First-principles data

Rb3TeF (Pm-3m, No. 221) by r2SCAN+D3(BJ)-ATM → V/N 33 Å³/atom
MgYCu2 (Fm-3m, No. 225) by PBEsol+SOC → density of states within about 0.2 eV of the Fermi energy 0.807 states/eV per atom
K2CoF2Br2 (C2/m, No. 12), +2% biaxial strain in the (001) plane, other dimensions held by r²SCAN (remark: without LO-TO splitting) → maximum zone-center phonon frequency (no LO-TO splitting) 466 cm-1
ZrP2O6F2 (P-3m1, No. 164), +3% biaxial strain in the (0001) plane by r2SCAN+D3(BJ) → length of lattice vector a 5.624 Å, density 3.216 g cm⁻³, average nearest-neighbour interatomic distance 1.575 Å, minimum first-shell distance around O 1.516 Å, longest O–X distance (X = first-shell neighbor) 1.516 Å, ε⊥ (normal to the (0001) plane) -6.792 %
ordered RuNiGe0.5Si0.5 (P4mm, No. 99) by r²SCAN → density of states within about 0.2 eV of the Fermi energy 0.504 states/eV per atom, degree of spin polarisation around EF -40.74 %, max. atomic spin moment ms 1.165 Bohr magnetons, unscreened plasma energy averaged over polarisation directions 3.168 eV, Drude ħω_p (ab-plane component) 3.246 eV, c-axis unscreened plasma energy 3.007 eV
Ag2SiSTe2 (Cmc2_1, No. 36) by PBEsol → lowest optical-branch frequency at the BZ center (negative for an imaginary mode) 24.35 cm-1, Tr(κL)/3 at 300 K 0.415 W/m-K, κl,avg (300 K, no isotope scattering) 0.417 W/m-K
Pt4NbV3 (I4/mmm, No. 139), on the lattice of Co4NbV3 by r2SCAN+rVV10 → theoretical band gap 0.0 eV
YAuO2 (R-3m, No. 166) by mBJ (remark: doubtful) → hole conductivity effective mass (directional harmonic mean) 0.674 m0